## C15 LuFe2 (Fd-3m), Sc substituting for Lu, 25% Sc
DFT (PBE) results
density of states within about 0.4 eV of the Fermi level: 0.919 states/eV per atom
spin polarisation near the Fermi level: -5.51 %
net spin moment of the cell: 11.86 μB
largest spin moment on one atom: 1.774 μB

## Os2CsO6 (I4_1/amd), Rb_Cs, 1 of 4 replaced
DFT (PBEsol) results
density of states within about 0.4 eV of the Fermi level: 0.594 states/eV per atom

## ordered HgS0.2Te0.8 (R3m), Cl_Te (site 3 of 4), 25% Cl doping
DFT (PBEsol) results
density of states within about 0.4 eV of the Fermi level: 0.206 states/eV per atom

## Ti2NbCN2 (Imm2)
optB88-vdW results
density of states within about 0.4 eV of the Fermi level: 0.391 states/eV per atom

## ordered Hf0.5Zr0.5H2 (C2/m), F_H (6-fold site), 6.25% F doping
revPBE results
density of states within about 0.4 eV of the Fermi level: 0.300 states/eV per atom

## Ti8C5 (R-3m)
r2SCAN meta-GGA results
density of states within about 0.4 eV of the Fermi level: 0.472 states/eV per atom

## ordered Si0.5Sn0.5 (I-4m2), Ga_Sn (next to 2 Si and 2 Sn), 16.7% Ga doping
MS2 results
density of states within about 0.4 eV of the Fermi level: 0.173 states/eV per atom

## ZrTa2C3 (P-3m1), V substituting for Zr, 1 in 4
vdW-DF-cx results
density of states within about 0.4 eV of the Fermi level: 0.348 states/eV per atom

## Ni2CoSi6 (Immm), Ge_Si (next to 2 Co and 2 Ni), 16.7% Ge doping
r2SCAN meta-GGA results
density of states within about 0.4 eV of the Fermi level: 0.171 states/eV per atom

## Ti2TaBa3O9 (P4/mmm), neutral V_O (site 4 of 4), cell size N_atoms = 30
DFT (PBE) results
density of states within about 0.4 eV of the Fermi level: 0.329 states/eV per atom

## CsCl-type thorium monophosphide
r2SCAN+D4 results
density of states within about 0.4 eV of the Fermi level: 0.652 states/eV per atom

## TaVC2 (P-6)
DFT-LDA results
density of states within about 0.4 eV of the Fermi level: 0.464 states/eV per atom

## ordered Ta0.5Nb0.5Al3 (C2/m)
DFT (PBEsol) results
density of states within about 0.4 eV of the Fermi level: 0.169 states/eV per atom

## PtRu3 (P-6m2), Ag_Ru (site 3 of 4), 16.7% Ag doping, -1% biaxial strain in the (0001) plane
DFT (PBE) results
density of states within about 0.4 eV of the Fermi level: 1.061 states/eV per atom

## Pt2ZnHgSi4 (P-3m1)
DFT (PBEsol) results
density of states within about 0.4 eV of the Fermi level: 0.368 states/eV per atom

## dinickel boride (I4/mcm), Cu_Ni, 1 of 16 replaced
vdW-DF2 results
density of states within about 0.4 eV of the Fermi level: 0.559 states/eV per atom